Calculated properties

At the r2SCAN+rVV10 level, a surface Zr atom (bonded to 6 O, and to N of the adsorbate; 0.9 Å below the adsorbate-free surface's top heavy atom) beside intact adsorbed trisilylamine on clean monoclinic ZrO2(-111) surface (at a coverage of 0.75/nm²) (remark: at best metastable, as a reacted form is lower) shows a d_min(Zr–O) of 2.07 Å, a distance from Zr to its farthest bonded O neighbor of 2.23 Å and a Zr(surface)-N(adsorbate) bond distance of 2.37 Å.